Zr4N3 (space group P4/mmm) was studied in GGA-PBEsol, where its shear elastic modulus equals 101 GPa and its E equals 263 GPa.

Within r²SCAN, LiZnAlS3 (space group Cc, #9) is found to have a static εr of 7.2.